1. Ga₂SSe₂ [I4₁md], neutral Se vacancy (VSe), 30-atom supercell, referenced to the pure elements: PBEsol energy of formation 1.85 eV
2. Cs₂NaCrF₆ [Fm3̄m], neutral Cr vacancy (VCr), 40-atom supercell, referenced to the pure elements: HSE06 (remark: doubtful: it includes the strain energy of another functional's geometry) energy of formation 13.45 eV
3. Ba₂ScBiO₆ [R3̄], neutral Ba vacancy (VBa), 30-atom supercell, referenced to the pure elements: MACE-MPA-0+D3(BJ) (machine-learned potential) energy of formation 9.07 eV
4. Mg₂Ga [R32], neutral Mg vacancy (VMg) (next to 6 Ga and 6 Mg), Ga-rich limit, 24-atom supercell: PET-OMAD-S (machine-learned potential) energy of formation -0.03 eV
5. cubic zirconium trialuminide, neutral antisite Zr on the Al sublattice (ZrAl), Al-rich limit, 32-atom supercell: LDA (remark: doubtful: it includes the strain energy of another functional's geometry) energy of formation 2.22 eV
6. Pd₂Te₂SeS [P2₁], neutral Pd vacancy (VPd) (site 1 of 2), 24-atom supercell, referenced to the pure elements: PET-OMat-S (machine-learned potential) (remark: doubtful: it includes the strain energy of another functional's geometry) energy of formation 1.26 eV
7. CaRuPtSi₂ [I4̄m2], neutral Ca self-interstitial (Caᵢ), 25-atom supercell, referenced to the pure elements: optB86b-vdW (remark: doubtful: it includes the strain energy of another functional's geometry) energy of formation 4.87 eV
8. CrSnO₂ [P6₃/mmc], neutral antisite Sn on the Cr sublattice (SnCr), 32-atom supercell, referenced to the pure elements: r2SCAN+rVV10 (remark: doubtful: it includes the strain energy of another functional's geometry) energy of formation 2.51 eV
9. Ba2MgPd4Sb3 [P-4m2], neutral Sb-on-Pd antisite (site 1 of 3), 40-atom cell, from the pure elements: PBEsol energy of formation 1.37 eV
10. Ta₃NbV₂C₆ [P4mm], neutral C vacancy (Vac_C) (next to 1 Nb and 5 Ta), 48-atom supercell, referenced to the pure elements: PBEsol energy of formation 0.46 eV
11. NpOS [P4/nmm], neutral O vacancy (VO), 24-atom supercell, referenced to the pure elements: r2SCAN (remark: doubtful: the cell isn't fully relaxed) energy of formation 2.95 eV
12. ScAl5N6 [P-4m2], neutral Sc vacancy, 48-atom cell, from the pure elements: r2SCAN energy of formation 9.14 eV
13. Mn₄Co₅Ni [P4/mmm], neutral Ni vacancy (VNi), 40-atom supercell, referenced to the pure elements: MACE-MPA-0 (machine-learned potential) energy of formation 0.92 eV
14. SrMg₅Zn₂ [Immm], neutral Zn vacancy (VZn), 24-atom supercell, referenced to the pure elements: PET-MAD-S 1.6 (machine-learned potential) energy of formation 0.93 eV
15. Nb₂MoRu [Fm3̄m], neutral N in an interstitial position (Nᵢ), 32-atom supercell, referenced to the pure elements: OFR2 (remark: doubtful: it includes the strain energy of another functional's geometry) energy of formation -0.71 eV
16. Cu₅Si₂S₇ [C2], neutral S self-interstitial (Sᵢ), 28-atom supercell, referenced to the pure elements: MS-PBEl (remark: doubtful: it includes the strain energy of another functional's geometry) energy of formation 2.44 eV
17. LMP [Cmcm], neutral P vacancy (VP), 28-atom supercell, referenced to the pure elements: vdW-DF2 (remark: not the ground state; doubtful: it includes the strain energy of another functional's geometry) energy of formation 5.23 eV
18. B₂NP [P4̄m2], neutral antisite P on the N sublattice (PN), 64-atom supercell, referenced to the pure elements: r2SCAN+D4 energy of formation 1.38 eV
19. ordered Ga₀.₈Al₀.₂Sb [I4̄m2], neutral antisite Sb on the Al sublattice (SbAl), 50-atom supercell, referenced to the pure elements: r2SCAN (remark: doubtful) energy of formation 2.05 eV
20. Y₂MnS₄ [Cmc2₁], neutral Y vacancy (VY) (7-fold site), 28-atom supercell, referenced to the pure elements: r2SCAN (remark: not the ground state) energy of formation 7.67 eV
21. Ga₄Al₂N₃P₃ [P2], neutral Al vacancy (VAl) (site 2 of 2), 24-atom supercell, referenced to the pure elements: LDA (remark: doubtful: it includes the strain energy of another functional's geometry) energy of formation 3.71 eV
22. La₄PtPd₃ [Pmm2], neutral antisite Pd on the Pt sublattice (PdPt), 32-atom supercell, referenced to the pure elements: SOGGA11 (remark: doubtful: it includes the strain energy of another functional's geometry) energy of formation 0.71 eV
23. W₃VS₅Se₃ [Pm], neutral W vacancy (Vac_W) (site 3 of 3), 24-atom supercell, referenced to the pure elements: HSE06 (remark: doubtful: it includes the strain energy of another functional's geometry) energy of formation 6.04 eV
24. Y₂Ni₄AuAs₃ [P4̄m2], neutral antisite Y on the Ni sublattice (YNi) (site 1 of 3), 30-atom supercell, referenced to the pure elements: LDA (remark: doubtful: it includes the strain energy of another functional's geometry) energy of formation 0.49 eV
25. Hf₅CrN₆ [P2/m], neutral N self-interstitial (Nᵢ), 24-atom supercell, referenced to the pure elements: r2SCAN (remark: doubtful) energy of formation 1.98 eV
26. CoPtNi₃Al₃ [Pm], neutral antisite Al on the Ni sublattice (AlNi) (site 2 of 3), 24-atom supercell, referenced to the pure elements: HSE06 (remark: doubtful: it includes the strain energy of another functional's geometry) energy of formation -0.06 eV
27. TaV₅C₆ [C2/m], neutral vanadium vacancy (Vac_V) (site 3 of 3), 36-atom supercell, referenced to the pure elements: r2SCAN energy of formation 4.67 eV
28. Y8As3PS3 [R-3m], neutral H interstitial, 30-atom cell, from the pure elements: PET-OMat-S (machine-learned potential) energy of formation -0.53 eV
29. Al6AsSb5 [Cm], neutral Sb vacancy (site 3 of 5), 48-atom cell, from the pure elements: TPSS (remark: doubtful: it includes the strain energy of another functional's geometry) energy of formation 3.34 eV
30. Sr₂Au₃Ga₆ [P31m], neutral Au self-interstitial (Auᵢ), 33-atom supercell, referenced to the pure elements: r2SCAN+SOC (remark: doubtful: it includes the strain energy of another functional's geometry) energy of formation 0.56 eV
31. ScHfPtPd [F-43m], neutral Pt-on-Hf antisite, 32-atom cell, from the pure elements: optB86b-vdW (remark: doubtful: it includes the strain energy of another functional's geometry) energy of formation -0.84 eV
32. TlAsTe₂ [R3m], neutral Cu in an interstitial position (Cuᵢ), 28-atom supercell, referenced to the pure elements: PBEsol energy of formation 0.68 eV